First-principles data

## Li3MnCr2O6 (space group P-1, triclinic)
HSE06 results
calculated band gap: 3.49 eV

## vysotskite (PdS) (space group P42/m), interstitial Au
the study of a defect (r2SCAN, against HSE06's band edges) results
defect's formation energy in mid-gap, under the growth that favours it: 1.45 eV
interstitial's formation energy in mid-gap, from its element: 1.45 eV